An In atom (bonded to 6 O; 2.59 Å from the defect) at interstitial H (charge -1; as a hydroxyl; nearest metals In at 2.5 Å, In at 2.6 Å, Zn at 2.6 Å, Zn at 2.7 Å and Zn at 2.7 Å) in amorphous InGaZnO_x (In/Ga/Zn molar ratio 3/1/2) was studied in HSE06 on r2SCAN geometries (remark: such values missed their lab check, which had only other elements; a learned potential made the glass; metals trap two of the electrons, and in HSE06 such forms are almost never as stable as charge +1; includes a lasting rearrangement of the glass), where its C_Q(¹¹⁵In) equals -208 MHz.
A surface O atom (bonded to Si, and to Zr of the adsorbate; 0.3 Å below the adsorbate-free surface's top heavy atom) beside the adsorbed product of the step O-Zr(NEtMe)3* + NH3 → O-Zr(NH2)(NEtMe)2* + HNEtMe (earlier: Zr(NEtMe)4 binds at O-H and loses NEtMe as HNEtMe) on silanol-terminated SiO2 (α-cristobalite, (101) face) with 4.9 single ≡Si–OH sites per nm² (θ = 0.61 nm⁻²) was studied in r2SCAN on r2SCAN+rVV10 geometries (remark: the product may have lower forms), where its Q_Bader of O (ground state) equals -1.50 e and its Bader charge of O with the core hole (hole charge included) equals -0.85 e.